Calculations on Mg at the In position paired with F at an interstitial site in bixbyite In2O3 (Ia-3) (charge -1, spin 1/2, on the In site with 6 O at a mean 2.18 Å, about C1 symmetry, nucleus: In with 6 O at 2.12 to 2.25 Å, 3.52 Å from the atom with the most spin) with DD-PBE0 on HSE06 geometries (remark: a lower, rearranged state exists) yield a ¹¹⁵In nuclear quadrupole coupling constant of 125 MHz and an atomic spin population (Voronoi partitioning) of -0.001 electrons.
Calculations on Ti on Si's site in ZrSi2 (Cmcm) (the lowest of the inequivalent sites) with PBEsol on r2SCAN geometries (remark: not checked against measurements) yield a solution energy of Ti relative to bulk Ti and bulk Si of 0.78 eV.
With r2SCAN+rVV10, we obtain for the band of the C-C stretch of CH bonded to two C and Ru (mixed with the bend of CH bonded to two C and Ru; the higher in wavenumber of 2 such; 4 modes per cell) at the reacting site after the step RuCp2 → C10H9Ru* + H* (RuCp2 dissociates at a C-H bond of a ring) on (2×2)-O/Ir(111), 0.25 ML in fcc hollow sites (cell area 1.0 nm²) (remark: the product may have lower forms) a mean bond length ⟨r⟩ of the stretching bonds of 1.427 Å, a Cartesian force constant of the bonded pair projected onto the bond axis of 28.0 eV/Å² and a participation of the named motion in the band of 73 %.
Calculations on the reaction N-H* + SiHMe3 → N-SiMe3* + H2 (first ligand exchange) on β-Si3N4(0001) with 6.0 NH2 and 6.0 NH per nm² (1.50 nm² cell) with r2SCAN+rVV10 (remark: not checked against measurements) yield an energy of adsorption of the unreacted species (exothermic taken as negative) of -0.36 eV, a net energy change from isolated reactants to isolated products of -0.75 eV, an energy change on going from infinitely separated reactants to surface-bound products, before any desorb of -0.78 eV and an energy change on desorption of the product molecule (adsorbed → gas) of 0.03 eV.
With PBEsol (partly with r2SCAN force constants) + T-matrix and Boltzmann transport, we obtain for Si on Ga's site in ZnInGaO4 (R3m) (ordered model, charge +1, no free-carrier scattering, 1e20 defects/cm³, 300 K, relaxation-time approximation) (remark: the same calculation in r2SCAN missed its lab check on dopants that give free carriers; the defect's scattering is probably a little low; the real, disordered material conducts heat much less well) a phonon MFP Λ at κ_cum/κL = 50% of 180 nm.
With rev-vdW-DF2, we obtain for N2H4 adsorbed on the clean Ta(110) surface (intact molecule, surface coverage 0.81 nm^-2) a shortest N_ads–Ta_surf bond distance of 2.35 Å.
With optB88-vdW//rev-vdW-DF2, we obtain for the reaction MoHCp(CO)3* → MoCp(CO)3* + H* on Mo(110) precovered with 1.7 (Cp) per nm² (surface cell area 1.75 nm²) (remark: the same calculation in rev-vdW-DF2 missed its lab check on clean surfaces' barriers) a transition-state energy relative to the gas-phase reactant of -5.43 eV.
Calculations on an ordered monolayer of the aminosilane C14H16F17NSi (O-H* + R-SiMe2(NMe2) → O-SiMe2R* + HNMe2, R = 1H,1H,2H,2H-perfluorodecyl) on hydroxylated wurtzite ZnO(0001), with 5.6 bridging OH per nm² (2.77 × 10¹⁴ molecules/cm², 1 per cell) with BEEF-vdW on rev-vdW-DF2 geometries (remark: not checked against measurements; the polar slab has an unscreened field) yield an energy of reaction per attached molecule starting from the unfunctionalised substrate and the gas (negative if downhill) of -1.62 eV.